Calculated properties

When an In atom (bonded to 6 O; to 5 O without the defect; 3.85 Å from the defect) at an O vacancy holding one H (charge -1; as H on metal; the missing O was bonded to 1 In and 2 Ga; nearest metals Ga at 1.7 Å, Ga at 1.8 Å, In at 2.5 Å, Ga at 3.4 Å and Zn at 3.4 Å) in melt-quenched amorphous InGaZnO4 (quench rate 270 K/ps) is calculated with r²SCAN (remark: not checked against measurements; a learned potential made the glass; metals trap two of the electrons, and in HSE06 such forms are almost never as stable as charge +1; includes a lasting rearrangement of the glass; without the cell's charged background, about 0.2 eV higher per unit of positive charge; with the core hole its sign may differ), the initial-state In 1s binding energy relative to the average for indium in the defect-free film is -0.21 eV and the In 1s binding energy shift in the initial-state approximation, relative to the same atom without the defect is -0.11 eV.